Hf5N4 in R-3m, dilute Cu impurity | DFT-r2SCAN | enthalpy of solution of Cu: 1.65 eV | solution energy of Cu at the solubility limit: 1.86 eV | lattice volume change per dissolved copper atom: -1.5 Å^3 | excess of the dissolution enthalpy at saturation over its element-referenced value: 0.21 eV
Hf3Mn8Al in P3m1, dilute Cu impurity | DFT-r2SCAN | enthalpy of solution of Cu: -0.09 eV | solution energy of Cu at the solubility limit: 0.20 eV | lattice volume change per dissolved copper atom: 0.6 Å^3 | excess of the dissolution enthalpy at saturation over its element-referenced value: 0.28 eV
Zr2GeN in P6_3/mmc, dilute Cu impurity | DFT-r2SCAN | enthalpy of solution of Cu: 0.82 eV | solution energy of Cu at the solubility limit: 0.98 eV | lattice volume change per dissolved copper atom: -1.6 Å^3 | excess of the dissolution enthalpy at saturation over its element-referenced value: 0.16 eV
Ti2InN in P63/mmc, dilute Cu solute | DFT-r2SCAN | enthalpy of solution of Cu: -0.11 eV | solution energy of Cu at the solubility limit: -0.09 eV | lattice volume change per dissolved copper atom: -5.0 Å^3 | excess of the dissolution enthalpy at saturation over its element-referenced value: 0.02 eV
CrCo4 in I4/m, dilute Cu impurity | DFT-r2SCAN | enthalpy of solution of Cu: -0.09 eV | solution energy of Cu at the solubility limit: -0.09 eV | lattice volume change per dissolved copper atom: -0.5 Å^3 | excess of the dissolution enthalpy at saturation over its element-referenced value: 0.00 eV
D03 Ta3W, dilute Cu impurity | DFT-r2SCAN | enthalpy of solution of Cu: 0.65 eV | solution energy of Cu at the solubility limit: 0.65 eV | lattice volume change per dissolved copper atom: -4.9 Å^3 | excess of the dissolution enthalpy at saturation over its element-referenced value: 0.00 eV
TiNb5C6 in C2/m, dilute Cu solute | DFT-r2SCAN | enthalpy of solution of Cu: 2.67 eV | solution energy of Cu at the solubility limit: 2.67 eV | lattice volume change per dissolved copper atom: 8.6 Å^3 | excess of the dissolution enthalpy at saturation over its element-referenced value: 0.00 eV
Ta16W11Os5 in Im-3m, dilute Cu solute | DFT-r2SCAN | enthalpy of solution of Cu: 0.64 eV | solution energy of Cu at the solubility limit: 0.64 eV | lattice volume change per dissolved copper atom: -2.8 Å^3 | excess of the dissolution enthalpy at saturation over its element-referenced value: 0.00 eV
MgZr5N6 in C2/m, dilute Cu solute | DFT-r2SCAN | enthalpy of solution of Cu: 1.28 eV | solution energy of Cu at the solubility limit: 1.28 eV | lattice volume change per dissolved copper atom: 1.7 Å^3 | excess of the dissolution enthalpy at saturation over its element-referenced value: 0.00 eV